First-principles data

Q: What does r2SCAN give for Pd₂CuSn [P4/mmm]?
A: The c13 is 135.6 GPa, the c33 is 205.3 GPa, the c44 is 60.98 GPa, the Poisson's ratio ν_H in the Hill approximation is 0.355, the aggregate compressional wave velocity V_P is 4.568 km/s and the transverse wave speed c_T in a polycrystalline solid is 2.165 km/s.

Task: estimate the r2SCAN result for kesterite Cu₂ZnSiS₄ [I4̄].
Answer: c13 72.15 GPa, c33 121.0 GPa, c44 52.54 GPa, Poisson's ratio ν_H in the Hill approximation 0.306, aggregate compressional wave velocity V_P 5.865 km/s and transverse wave speed c_T in a polycrystalline solid 3.098 km/s

Q: What does r2SCAN give for Ba4SbTe2Br [I4/mmm]?
A: The c13 is 9.01 GPa, the c33 is 56.17 GPa, the c44 is 10.86 GPa, the Poisson's ratio ν_H in the Hill approximation is 0.253, the aggregate compressional wave velocity V_P is 3.209 km/s and the transverse wave speed c_T in a polycrystalline solid is 1.844 km/s.

Q: What does r2SCAN give for Cs₃Ag₂I [P4/mmm]?
A: The c13 is 5.87 GPa, the c33 is 16.08 GPa, the c44 is 6.64 GPa, the Poisson's ratio ν_H in the Hill approximation is 0.232, the aggregate compressional wave velocity V_P is 2.018 km/s and the transverse wave speed c_T in a polycrystalline solid is 1.192 km/s.

Q: What does PBEsol give for NbZn2In [P4/mmm]?
A: The c13 is 80.57 GPa, the c33 is 205.2 GPa, the c44 is 82.23 GPa, the Poisson's ratio ν_H in the Hill approximation is 0.253, the aggregate compressional wave velocity V_P is 5.167 km/s and the transverse wave speed c_T in a polycrystalline solid is 2.971 km/s.

Task: estimate the r2SCAN result for LiCa2AlSe4 [I-4].
Answer: c13 32.23 GPa, c33 30.64 GPa, c44 16.24 GPa, Poisson's ratio ν_H in the Hill approximation 0.386, aggregate compressional wave velocity V_P 3.783 km/s and transverse wave speed c_T in a polycrystalline solid 1.633 km/s

Task: estimate the vdW-DF-cx result for γ-MoC.
Answer: c13 174.8 GPa, c33 876.3 GPa, c44 270.7 GPa, Poisson's ratio ν_H in the Hill approximation 0.221, aggregate compressional wave velocity V_P 8.949 km/s and transverse wave speed c_T in a polycrystalline solid 5.355 km/s
When MoC (hexagonal) is measured, the Poisson's ratio is 0.204.

Task: estimate the r2SCAN result for GdCoGe₃ [I4mm].
Answer: c13 67.61 GPa, c33 185.3 GPa, c44 49.29 GPa, largest atomic spin magnetic moment 7.074 Bohr magnetons, Poisson's ratio ν_H in the Hill approximation 0.280 and aggregate compressional wave velocity V_P 4.708 km/s

Task: estimate the PBEsol result for Ca5CrNi2O8 [P4/mmm].
Answer: c13 91.16 GPa, c33 196.8 GPa, c44 59.87 GPa, largest atomic spin magnetic moment 2.625 Bohr magnetons, Poisson's ratio ν_H in the Hill approximation 0.285 and aggregate compressional wave velocity V_P 7.189 km/s

Task: estimate the r2SCAN result for Cu₃PSe₄ [I4̄2m].
Answer: c13 60.49 GPa, c33 93.58 GPa, c44 42.42 GPa, Poisson's ratio ν_H in the Hill approximation 0.316, aggregate compressional wave velocity V_P 4.538 km/s and transverse wave speed c_T in a polycrystalline solid 2.355 km/s

Task: estimate the r2SCAN result for UPd₂Al₃ [P6/mmm] (remark: not the ground state).
Answer: c13 72.94 GPa, c33 256.6 GPa, c44 74.29 GPa, largest atomic spin magnetic moment 2.458 Bohr magnetons, Poisson's ratio ν_H in the Hill approximation 0.249 and aggregate compressional wave velocity V_P 5.208 km/s
As measured, UPd2Al3 (P6/mmm) has an ordered moment of 0.85 μB (hexagonal, for U).

Task: estimate the r2SCAN result for Cs2NaP [P63/mmc].
Answer: c13 8.50 GPa, c33 7.24 GPa, c44 9.52 GPa, Poisson's ratio ν_H in the Hill approximation 0.231, aggregate compressional wave velocity V_P 2.373 km/s and transverse wave speed c_T in a polycrystalline solid 1.404 km/s

Task: estimate the PBEsol result for HgZn₄S₃Se₂ [I4̄m2].
Answer: c13 58.68 GPa, c33 93.38 GPa, c44 36.94 GPa, Poisson's ratio ν_H in the Hill approximation 0.326, aggregate compressional wave velocity V_P 4.386 km/s and transverse wave speed c_T in a polycrystalline solid 2.227 km/s

Q: What does PBEsol give for Cd₅OS₄ [I4̄m2]?
A: The c13 is 61.23 GPa, the c33 is 71.23 GPa, the c44 is 22.75 GPa, the Poisson's ratio ν_H in the Hill approximation is 0.388, the aggregate compressional wave velocity V_P is 4.171 km/s and the transverse wave speed c_T in a polycrystalline solid is 1.787 km/s.

Task: estimate the PBEsol result for Rb₂HCl [P4/mmm].
Answer: c13 5.03 GPa, c33 35.42 GPa, c44 5.69 GPa, Poisson's ratio ν_H in the Hill approximation 0.262, aggregate compressional wave velocity V_P 3.146 km/s and transverse wave speed c_T in a polycrystalline solid 1.786 km/s

Task: estimate the r2SCAN result for AlB2-type TaB₂.
Answer: c13 209.0 GPa, c33 472.9 GPa, c44 218.9 GPa, Poisson's ratio ν_H in the Hill approximation 0.231, aggregate compressional wave velocity V_P 6.958 km/s and transverse wave speed c_T in a polycrystalline solid 4.117 km/s

Q: What does PBEsol give for HfV2In [P4/mmm] (on the lattice of HfZr2In)?
A: The c13 is 28.14 GPa, the c33 is 60.48 GPa, the c44 is 34.23 GPa, the largest atomic spin magnetic moment is 1.274 Bohr magnetons, the Poisson's ratio ν_H in the Hill approximation is 0.156 and the aggregate compressional wave velocity V_P is 2.648 km/s.

Q: What does LDA give for SnB₂O₃F₂ [P31m]?
A: The c13 is 35.04 GPa, the c33 is 117.3 GPa, the c44 is 48.64 GPa, the Poisson's ratio ν_H in the Hill approximation is 0.213, the aggregate compressional wave velocity V_P is 6.202 km/s and the transverse wave speed c_T in a polycrystalline solid is 3.746 km/s.

Task: estimate the r2SCAN result for CrIr₂Zn [P4/mmm].
Answer: c13 186.9 GPa, c33 332.8 GPa, c44 138.2 GPa, Poisson's ratio ν_H in the Hill approximation 0.284, aggregate compressional wave velocity V_P 5.234 km/s and transverse wave speed c_T in a polycrystalline solid 2.875 km/s

Q: What does r2SCAN give for Mn₃Pb [P6₃/mmc] (under an applied pressure of 2 GPa)?
A: The c13 is 41.00 GPa, the c33 is 139.3 GPa, the c44 is 50.76 GPa, the largest atomic spin magnetic moment is 3.973 Bohr magnetons, the Poisson's ratio ν_H in the Hill approximation is 0.222 and the aggregate compressional wave velocity V_P is 3.705 km/s.

Q: What does PBEsol give for Ta₂Al [I4/mmm]?
A: The c13 is 119.0 GPa, the c33 is 269.1 GPa, the c44 is 86.85 GPa and the Poisson's ratio ν_H in the Hill approximation is 0.362.

Q: What does PBEsol give for RePd₂Co [I4/mmm]?
A: The c13 is 214.0 GPa, the c33 is 417.2 GPa, the c44 is 171.3 GPa, the Poisson's ratio ν_H in the Hill approximation is 0.306, the aggregate compressional wave velocity V_P is 5.599 km/s and the transverse wave speed c_T in a polycrystalline solid is 2.958 km/s.

Task: estimate the r2SCAN result for MgAg₂ZrSe₄ [I4̄].
Answer: c13 45.07 GPa, c33 58.29 GPa, c44 12.46 GPa, Poisson's ratio ν_H in the Hill approximation 0.407, aggregate compressional wave velocity V_P 3.562 km/s and transverse wave speed c_T in a polycrystalline solid 1.413 km/s

Task: estimate the r2SCAN result for MoFe₂Ni₅ [I4/mmm] (remark: doubtful).
Answer: c13 170.4 GPa, c33 307.9 GPa, c44 123.3 GPa, largest atomic spin magnetic moment 2.828 Bohr magnetons, Poisson's ratio ν_H in the Hill approximation 0.318 and aggregate compressional wave velocity V_P 5.999 km/s